First-principles data

Q: What does r2SCAN give for V2RuGe (#216)?
A: The volume is 13.6 Å³/atom.

Q: What does HSE06 give for SrGa2Sb2O7 (#155)?
A: The volume is 17.1 Å³/atom.

Q: What does r2SCAN give for Mn2Pt9Sb (#123)?
A: The volume is 15.5 Å³/atom.

Task: estimate the r2SCAN result for LiCa3In (Cmcm).
Answer: volume 31.7 Å³/atom

Q: What does r2SCAN give for La3ScO6 (#206)?
A: The volume is 16.6 Å³/atom.

Q: What does r2SCAN give for MgZr6Sn (P-6m2)?
A: The volume is 22.4 Å³/atom.

Q: What does HSE06 give for SnF3 (#225)?
A: The volume is 20.8 Å³/atom.

Q: What does r2SCAN give for BaAgGe (#194)?
A: The volume is 28.9 Å³/atom.

Q: What does PBEsol give for CuHg3Se4 (I-42m)?
A: The volume is 26.1 Å³/atom.

Q: What does r2SCAN give for Rh4Zn3Sn (#229)?
A: The volume is 14.1 Å³/atom.

Task: estimate the HSE06 result for InSiS3 (#162).
Answer: volume 25.4 Å³/atom

Task: estimate the r2SCAN result for Zr3RuO (#63).
Answer: volume 16.8 Å³/atom